Al$_3$Ni$_2$Ce [P6/mmm]
functional: DFT-r2SCAN
imaginary part of the interband dielectric function at 0.5 eV: 72
imaginary part of the interband dielectric function at 0.75 eV: 47
imaginary part of the interband dielectric function at 1 eV: 34
imaginary part of the interband dielectric function at 1.25 eV: 25
imaginary part of the interband dielectric function at 1.5 eV: 19
imaginary part of the interband dielectric function at 2 eV: 13

TbPmTl$_2$S$_4$ [P2/m]
functional: r²SCAN+rVV10
E$_{form}$: -1.71 eV per atom

HfVB3 [Cmcm]
functional: DFT-r2SCAN
mean imaginary part of the interband dielectric function from 800 to 2500 nm: 38

AlNbTi [P6$_3$/mmc]
functional: DFT-r2SCAN
3d-projected local density of states at the Fermi level per eV per titanium atom: 0.47
4d-projected local density of states at the Fermi level per eV per niobium atom: 0.54
3p-projected local density of states at the Fermi level per eV per aluminum atom: 0.077

MgLaCa$_2$ [P4mm]
functional: DFT-r2SCAN
per-atom electron population of the occupied La(5d) states: 2.8
La 5d-band center vs. E$_F$ (occupied states): -0.92 eV
per-atom electron population of the occupied La(4f) states: 0.1
La 4f-band center vs. E$_F$ (occupied states): -0.56 eV

Mo$_2$VKO$_8$ [C2/c]
functional: DFT-HSE06
calculated minimum direct band gap: 2.58 eV

C$_{12}$H$_{12}$ClCuN$_4$O$_4$S$_4$ [P$\bar{1}$]
functional: r²SCAN+rVV10
per-atom electron population of the occupied Cl(3p) states: 1.4
DOS-weighted average of E − E$_{VBM}$ over occupied Cl 3p states: -8.32 eV

C$_7$H$_8$BiBr$_3$Te [P2$_1$/c]
functional: r²SCAN shifted to the HSE06 gap with spin–orbit coupling
RI (long-wavelength limit): 2.14
ε$_∞$: 4.59
refractive index at 589 nm: 2.35
optical anisotropy Δn in the long-wavelength limit: 0.104
optical anisotropy Δn (589 nm): 0.280
direct-transition absorption onset at α = 1 × 10⁴ cm⁻¹: 2.71 eV